DFT results

atomic Cl adsorbed on Ni/Si-terminated NiSi(111) / optB88-vdW//rev-vdW-DF2 (remark: the same calculation in rev-vdW-DF2 missed its lab check) / adsorption energy (negative values indicate binding): -3.82 eV / E_f (vs. HCl(g), H2(g)): -1.62 eV
adsorbed H2O on 4H-SiC(0001):H with every surface Si site bearing one H, molecularly adsorbed at 1.02 per nm² / RPA@PBEsol//r2SCAN+rVV10 (remark: not checked against measurements) / E_ads (negative for stable adsorption): -0.05 eV
PF3/RuAl(100) (Al-terminated, Al precoverage 7.4 nm⁻²), A = 1.07 nm² / RPBE//rev-vdW-DF2 (remark: the same calculation in rev-vdW-DF2 missed its lab check on clean surfaces) / adsorption energy (negative values indicate binding): -0.07 eV
CH3OH adsorbed on Si-terminated TiSi2(111) (Strukturbericht C54) / RPBE//rev-vdW-DF2 (remark: the same calculation in rev-vdW-DF2 missed its lab check) / adsorption energy (negative values indicate binding): 0.09 eV / formation energy relative to CH4(g), H2O(g) and H2(g): 1.38 eV
SiCl3F adsorbed on Si-terminated Mo5Si3(110) / r2SCAN+rVV10//rev-vdW-DF2 (remark: the same calculation in rev-vdW-DF2 missed its lab check) / adsorption energy (negative values indicate binding): -0.41 eV / formation energy referenced to gas-phase HF, SiH4, HCl and H2: -4.27 eV
AlI3 adsorbed on Al/Sc-terminated Al3Sc(111) / RPBE//rev-vdW-DF2 (remark: the same calculation in rev-vdW-DF2 missed its lab check) / adsorption energy (negative values indicate binding): -1.27 eV / formation energy relative to Al(s), HI(g) and H2(g): -3.95 eV
TMA adsorbed on Si(100)-(2×1) with one Cl on each dimer atom, molecularly adsorbed at 0.85 per nm² / r2SCAN+rVV10 (remark: not checked against measurements; counts from the monomer, though the vapour can be largely dimers; at best metastable, as a reacted form is lower in r2SCAN+rVV10) / E_ads (negative for stable adsorption): -0.38 eV
Cl adatom on Mo(321) precovered with 16.2 Si atoms per nm², A = 1.11 nm² / optB88-vdW//rev-vdW-DF2 (remark: the same calculation in rev-vdW-DF2 missed its lab check on clean surfaces; the surface itself rearranges) / adsorption energy (negative values indicate binding): -3.55 eV / E_ads − E_ads(clean surface), positive if weaker: 1.13 eV
(benzene)(1,3-cyclohexadiene)ruthenium adsorbed on bare Cu2O(111), molecularly adsorbed at 0.81 per nm² / ωB97M-V//r2SCAN+rVV10 (remark: not checked against measurements; partly dissociated, with a bond stretched by over 18%) / E_ads (negative for stable adsorption): -1.33 eV
clean InP(110) with adsorbed CH4, molecularly adsorbed at 0.68 per nm² / r2SCAN+rVV10 (remark: this method missed its lab check) / E_ads (negative for stable adsorption): -0.23 eV
ZrI4 adsorbed on hydroxylated α-cristobalite SiO2(101) with 4.9 single Si–OH groups per nm², molecularly adsorbed at 0.61 per nm² / HSE06-D3//r2SCAN+rVV10 (remark: the same calculation in r2SCAN+rVV10 missed its lab check) / E_ads (negative for stable adsorption): -1.30 eV
BuNH2 adsorbed on amorphous Al2O3 with 7.2 OH per nm², coverage 0.90 per nm², intact / rev-vdW-DF2//r2SCAN+rVV10 (remark: not checked against measurements; one small patch, and a learned potential made the glass; the surface is metastable, as it has a lower form) / E_ads (negative for stable adsorption): -1.57 eV